Computed values

Y₂WO₆ in P2₁2₁2₁, (011)-oriented surface, terminated by half a layer of O over O, from the bulk band edges by r²SCAN => ionization energy 6.5 eV
Ga3AlO6 in R-3, (01-12) surface, ending in 2 O over 2 Ga, from the bulk band edges by HSE => ionization energy 9.1 eV
YZnPO in R3̄m, (101̄1)-oriented surface, terminated by Zn over P and O, from the bulk band edges by HSE => ionization energy 4.1 eV
spinel Tm₂MgSe₄, (100)-oriented surface, terminated by half a layer of Mg over Tm₂Se₄, from the bulk band edges by r2SCAN+rVV10 (remark: 4f levels left out) => ionization energy 5.7 eV
Cu₂Al₂TeSe₃ in C2, (001)-oriented surface, terminated by Se over Al, from the bulk band edges by HSE => ionization energy 6.0 eV
Y₅GaS₉ in P1̄, (111̄)-oriented surface, terminated by Y₅S₉ over 2 Ga, from the bulk band edges by r2SCAN+rVV10 => ionization energy 5.8 eV
Cd2Zn2TeSe3 in C2, (11-1) surface, ending in Se over CdZn, from the bulk band edges by HSE => ionization energy 6.1 eV
bromellite (BeO), (213̄0)-oriented surface, terminated by BeO over BeO, from the bulk band edges by HSE => ionization energy 8.4 eV